{"formula": "LaBiTe", "sg": "P4/nmm", "xc": "r2SCAN+rVV10", "density ρ [g/cm³]": 8.09, "decomposition energy ΔE_d (compound minus competing phases) [meV/atom]": -89, "atomization energy per atom [eV per atom]": 4.53, "DOS at the Fermi level [per eV per atom]": 0.14}
{"formula": "Ni3CuP8", "sg": "C2/m", "xc": "r2SCAN", "density ρ [g/cm³]": 4.79, "decomposition energy ΔE_d (compound minus competing phases) [meV/atom]": 78, "atomization energy per atom [eV per atom]": 4.04, "DOS at the Fermi level [per eV per atom]": 0.33}
{"formula": "MoRe2B6", "sg": "P63/mmc", "xc": "r2SCAN", "density ρ [g/cm³]": 10.81, "decomposition energy ΔE_d (compound minus competing phases) [meV/atom]": 15, "atomization energy per atom [eV per atom]": 6.87, "DOS at the Fermi level [per eV per atom]": 0.24}
{"formula": "Cs2HgCdBr6", "sg": "Fm-3m", "xc": "r2SCAN", "density ρ [g/cm³]": 5.08, "decomposition energy ΔE_d (compound minus competing phases) [meV/atom]": 29, "atomization energy per atom [eV per atom]": 2.41}
{"formula": "Fe3Pd2", "sg": "I4/mmm", "xc": "r2SCAN", "density ρ [g/cm³]": 9.49, "decomposition energy ΔE_d (compound minus competing phases) [meV/atom]": 2, "atomization energy per atom [eV per atom]": 4.54, "DOS at the Fermi level [per eV per atom]": 0.59}
{"formula": "MgSb2O4", "sg": "P42/mbc", "xc": "r2SCAN", "density ρ [g/cm³]": 5.11, "decomposition energy ΔE_d (compound minus competing phases) [meV/atom]": -53, "atomization energy per atom [eV per atom]": 4.51, "experimental value": "density = 5.09 g/cm³"}
{"formula": "stibioclaudetite (SbAsO3)", "sg": "P21/c", "xc": "r2SCAN+D4", "density ρ [g/cm³]": 5.05, "decomposition energy ΔE_d (compound minus competing phases) [meV/atom]": -18}
{"formula": "Pb(IO3)2 (lead diiodate)", "sg": "P21", "xc": "r2SCAN+rVV10", "density ρ [g/cm³]": 6.62, "decomposition energy ΔE_d (compound minus competing phases) [meV/atom]": 41, "atomization energy per atom [eV per atom]": 3.19, "experimental value": "Pb(IO3)2 (phase not stated): density = 6.5 g/cm³"}
{"formula": "HfS3", "sg": "P21/m", "xc": "r2SCAN+rVV10", "density ρ [g/cm³]": 5.58, "decomposition energy ΔE_d (compound minus competing phases) [meV/atom]": -39, "atomization energy per atom [eV per atom]": 5.37, "experimental value": "density = 5.7 g/cm³"}
{"formula": "KBa5Hf5NbO18", "sg": "Pmmm", "xc": "r2SCAN", "density ρ [g/cm³]": 7.72, "decomposition energy ΔE_d (compound minus competing phases) [meV/atom]": 1, "atomization energy per atom [eV per atom]": 6.85}
{"formula": "PtSiS", "sg": "Pca21", "xc": "r2SCAN+rVV10", "density ρ [g/cm³]": 8.72, "decomposition energy ΔE_d (compound minus competing phases) [meV/atom]": -85, "atomization energy per atom [eV per atom]": 5.51}
{"formula": "Sc2HfN3", "sg": "P-3m1", "xc": "r2SCAN", "density ρ [g/cm³]": 7.51, "decomposition energy ΔE_d (compound minus competing phases) [meV/atom]": 13, "atomization energy per atom [eV per atom]": 6.95, "DOS at the Fermi level [per eV per atom]": 0.17}
{"formula": "Mg2SeS", "sg": "R-3m", "xc": "r2SCAN", "density ρ [g/cm³]": 3.48, "decomposition energy ΔE_d (compound minus competing phases) [meV/atom]": 19, "atomization energy per atom [eV per atom]": 3.78}
{"formula": "PoTe", "sg": "Fm-3m", "xc": "r2SCAN+rVV10", "density ρ [g/cm³]": 8.18, "decomposition energy ΔE_d (compound minus competing phases) [meV/atom]": 35, "atomization energy per atom [eV per atom]": 2.45, "DOS at the Fermi level [per eV per atom]": 0.55}
{"formula": "MnSnGeO5", "sg": "P-1", "xc": "r2SCAN+U", "density ρ [g/cm³]": 5.22}
{"formula": "TlCu3S2", "sg": "Pbcn", "xc": "r2SCAN", "density ρ [g/cm³]": 6.64, "decomposition energy ΔE_d (compound minus competing phases) [meV/atom]": 39, "atomization energy per atom [eV per atom]": 3.54}
{"formula": "KBaBiHgO6", "sg": "F-43m", "xc": "r2SCAN", "density ρ [g/cm³]": 7.54, "decomposition energy ΔE_d (compound minus competing phases) [meV/atom]": 194, "atomization energy per atom [eV per atom]": 3.44, "DOS at the Fermi level [per eV per atom]": 0.29}
{"formula": "Sm2Zn(SO4)2(TeO3)2", "sg": "P-1", "xc": "r2SCAN", "density ρ [g/cm³]": 5.10, "decomposition energy ΔE_d (compound minus competing phases) [meV/atom]": -22}
{"formula": "AgGa2Si2AsP4", "sg": "C2", "xc": "r2SCAN", "density ρ [g/cm³]": 4.12, "decomposition energy ΔE_d (compound minus competing phases) [meV/atom]": 6, "atomization energy per atom [eV per atom]": 3.72}
{"formula": "MgPt6Al", "sg": "Fm-3m", "xc": "r2SCAN", "density ρ [g/cm³]": 17.03, "decomposition energy ΔE_d (compound minus competing phases) [meV/atom]": 3, "atomization energy per atom [eV per atom]": 5.59, "DOS at the Fermi level [per eV per atom]": 0.71}
{"formula": "BaSiN2", "sg": "Cmce", "xc": "r2SCAN", "density ρ [g/cm³]": 5.27, "decomposition energy ΔE_d (compound minus competing phases) [meV/atom]": -133, "atomization energy per atom [eV per atom]": 5.44}
{"formula": "Mo2Os2N", "sg": "P63/mmc", "xc": "vdW-DF-cx", "density ρ [g/cm³]": 15.39, "decomposition energy ΔE_d (compound minus competing phases) [meV/atom]": -22, "DOS at the Fermi level [per eV per atom]": 0.56}
{"formula": "Na4SnGeBr2Cl6", "sg": "Cm", "xc": "r2SCAN+rVV10", "density ρ [g/cm³]": 2.96, "decomposition energy ΔE_d (compound minus competing phases) [meV/atom]": 39, "atomization energy per atom [eV per atom]": 3.21}
{"formula": "Be4TeSe3", "sg": "P-43m", "xc": "r2SCAN+rVV10", "density ρ [g/cm³]": 4.53, "decomposition energy ΔE_d (compound minus competing phases) [meV/atom]": 34, "atomization energy per atom [eV per atom]": 4.06}
{"formula": "Fe2CrTi2O8", "sg": "Pc", "xc": "r2SCAN+U", "density ρ [g/cm³]": 4.79, "decomposition energy ΔE_d (compound minus competing phases) [meV/atom]": 42}
{"formula": "MnSiB", "sg": "I4mm", "xc": "r2SCAN", "density ρ [g/cm³]": 5.77, "decomposition energy ΔE_d (compound minus competing phases) [meV/atom]": 227, "atomization energy per atom [eV per atom]": 4.78}
{"formula": "Ni3Ga4", "sg": "Ia-3d", "xc": "r2SCAN", "density ρ [g/cm³]": 8.29, "decomposition energy ΔE_d (compound minus competing phases) [meV/atom]": 13, "atomization energy per atom [eV per atom]": 4.02, "DOS at the Fermi level [per eV per atom]": 0.39}
{"formula": "Y3Sb2Te", "sg": "Immm", "xc": "r2SCAN+rVV10", "density ρ [g/cm³]": 6.01, "decomposition energy ΔE_d (compound minus competing phases) [meV/atom]": -7, "atomization energy per atom [eV per atom]": 5.03, "DOS at the Fermi level [per eV per atom]": 0.30}
{"formula": "MgNbB4", "sg": "P6/mmm", "xc": "r2SCAN", "density ρ [g/cm³]": 4.71, "decomposition energy ΔE_d (compound minus competing phases) [meV/atom]": 31, "atomization energy per atom [eV per atom]": 5.98, "DOS at the Fermi level [per eV per atom]": 0.26}
{"formula": "TlInF6", "sg": "P1", "xc": "r2SCAN", "density ρ [g/cm³]": 7.16, "decomposition energy ΔE_d (compound minus competing phases) [meV/atom]": 28, "atomization energy per atom [eV per atom]": 3.60}
{"formula": "Ga2IrNb3O12", "sg": "P21/c", "xc": "r2SCAN", "density ρ [g/cm³]": 6.69, "decomposition energy ΔE_d (compound minus competing phases) [meV/atom]": 81, "atomization energy per atom [eV per atom]": 5.99}
{"formula": "Mo2GeSiAs2", "sg": "Cm", "xc": "r2SCAN", "density ρ [g/cm³]": 7.40, "decomposition energy ΔE_d (compound minus competing phases) [meV/atom]": 103, "atomization energy per atom [eV per atom]": 4.45, "DOS at the Fermi level [per eV per atom]": 0.11}